Simulation summary

Q: What does rev-vdW-DF2 give for a nanosheet of ordered InTe0.5Se0.5 (Pmn21, #31) (2 layers thick)?
A: The electron effective mass is 0.14 electron masses.

Q: What does PBEsol give for a neutral vacancy on the O sublattice in Cr2O4V (Fd-3m, #227) (28-atom supercell, elemental reference states)?
A: The formation energy is 5.11 eV.